Simulation summary

gas-phase dissociation MoCpH → MoCp + H by CCSD(T)//ωB97X-D3(BJ) (remark: not checked against measurements; some of this molecule's thresholds have a large triples correction; a ground state's spin is unsure) => 0 K bond dissociation energy 3.20 eV